Calculated properties

According to ωB97X-D3(BJ), gaseous CF3CF=CHF (name: (Z)-1,2,3,3,3-pentafluoropropene) has a zero-point energy correction of 1.161 eV. At the ωB97X-D3(BJ) level, gaseous InCl(NH3) (name: amminechloroindium) shows a zero-point energy correction of 1.032 eV, a smallest harmonic wavenumber of 63 1/cm and a highest normal-mode frequency (harmonic) of 3632 1/cm. According to ωB97X-D3(BJ), gaseous C5F10O⁺ (doublet, cation of: perfluoro(3-methyl-2-butanone)) has a zero-point energy correction of 1.695 eV. According to ωB97X-D3(BJ), gaseous CHF2CF2CHF2⁺ (doublet, cation of: 1,1,2,2,3,3-hexafluoropropane) has a zero-point energy correction of 1.536 eV. According to ωB97X-D3(BJ), gaseous ZnEt(CF3) (name: ethyl(trifluoromethyl)zinc) has a zero-point energy correction of 2.132 eV. According to ωB97X-D3(BJ), gaseous HfCp2(OMe)2⁻ (doublet, anion of: bis(cyclopentadienyl)dimethoxohafnium) (remark: more diffuse functions might bind the anion more; the ion is at best metastable) has a zero-point energy correction of 6.772 eV. According to ωB97X-D3(BJ), gaseous RuCpMe⁻ (doublet, anion of: (cyclopentadienyl)(methyl)ruthenium) (remark: a ground state's spin is unsure) has a zero-point energy correction of 3.187 eV. At the ωB97X-D3(BJ) level, gaseous MoO(OH)2⁺ (doublet, cation of: dihydroxooxomolybdenum) shows a zero-point energy correction of 0.799 eV, a smallest harmonic wavenumber of 145 1/cm and a highest normal-mode frequency (harmonic) of 3822 1/cm.